compound	space group	theory	remark	mixing enthalpy with respect to R-3m AgIrTe2 and R-3m AgCoTe2 [meV per atom]
Ag4Co3IrTe8	R-3m	DFT-PBEsol	doubtful: the cell and its end members may not have kept one structure	12.71